Computed values

Bi2RuO6 in P42/mnm
functional: DFT (r2SCAN)
density: 8.20 g/cm³

Pb2MnWO6 in Fm-3m
functional: r2SCAN+U
density: 9.36 g/cm³

KTl2LuF6 in I4/m, tetragonal
functional: DFT (r2SCAN)
density: 6.45 g/cm³

La3Al4Ge4 in C2/m, monoclinic
functional: DFT (r2SCAN)
density: 5.44 g/cm³

NpBe13 in Fm-3c, cubic
functional: DFT (r2SCAN)
density: 4.38 g/cm³
measured: density 4.347 g/cm³ (X-ray density)

SrIn2F6 in C2/c, monoclinic
functional: DFT (r2SCAN)
remark: elastically unstable
density: 3.91 g/cm³

LaHfNi4Al2 in P-6m2, hexagonal
functional: DFT (r2SCAN)
density: 7.77 g/cm³

AgCuSO4 in I-4
functional: DFT (r2SCAN)
density: 4.76 g/cm³

AgV2AsO8 in P-3m1, trigonal
functional: DFT (r2SCAN)
density: 4.24 g/cm³

NbCrGe in P-62m, hexagonal
functional: DFT (r2SCAN)
density: 7.75 g/cm³

BiWO2 in R-3m, rhombohedral
functional: r2SCAN+U
density: 10.7 g/cm³

Sb3As in Pmm2, orthorhombic
functional: r2SCAN+rVV10
density: 6.46 g/cm³

Cu5MnF12 in C2/m, monoclinic
functional: r2SCAN+U
density: 4.78 g/cm³

InCr4S8 in F-43m, cubic
functional: DFT (r2SCAN)
density: 3.77 g/cm³

CrCoSi2 in P21, monoclinic
functional: DFT (r2SCAN)
density: 6.14 g/cm³

Ga7Sn6 in R-3m, rhombohedral
functional: DFT (r2SCAN)
remark: elastically unstable
density: 6.74 g/cm³

PbC2O4·2H2O in Pnma, orthorhombic
functional: r2SCAN+rVV10
density: 4.06 g/cm³

Ca3CoMnO6 in C2/c, monoclinic
functional: r2SCAN+U
density: 4.32 g/cm³

Sr5Co2F16 in Ccce
functional: r2SCAN+U
density: 4.20 g/cm³

SrPdGaGe2 in I-4m2, tetragonal
functional: DFT (r2SCAN)
density: 6.74 g/cm³

Mn3Fe(PO4)6 in R3
functional: r2SCAN+U
density: 3.23 g/cm³

W3B2 in Immm
functional: DFT (r2SCAN)
remark: elastically unstable
density: 16.3 g/cm³

Hf2RhGa2 in P4/mbm, tetragonal
functional: DFT (r2SCAN)
remark: elastically unstable
density: 11.6 g/cm³

SrAg4F12 in Im-3m, cubic
functional: DFT (r2SCAN)
density: 4.27 g/cm³

YSc2Rh in Cmcm, orthorhombic
functional: DFT (r2SCAN)
remark: elastically unstable
density: 5.04 g/cm³

SrCu4Zn4 in I4/m
functional: DFT (r2SCAN)
remark: elastically unstable
density: 6.65 g/cm³

Sn3Se in Pmm2, orthorhombic
functional: r2SCAN+rVV10
density: 6.61 g/cm³

BaSi2 in P6/mmm, hexagonal
functional: DFT (r2SCAN)
density: 4.25 g/cm³
measured: BaSi2 (orthorhombic BaSi2 type, Pnma): density 3.54 g/cm³

HfOsP in P-62m, hexagonal
functional: DFT (r2SCAN)
density: 14.7 g/cm³

Ba6Y2PtRu3O18 in P3m1, trigonal
functional: DFT (r2SCAN)
density: 6.74 g/cm³

BaSeO4 in Pnma
functional: DFT (r2SCAN)
density: 4.90 g/cm³

Yb in P63/mmc, hexagonal
functional: DFT (r2SCAN)
remark: elastically unstable
density: 8.23 g/cm³
measured: Yb (α, cubic, Fm-3m): density 6.977 g/cm³ (293 K)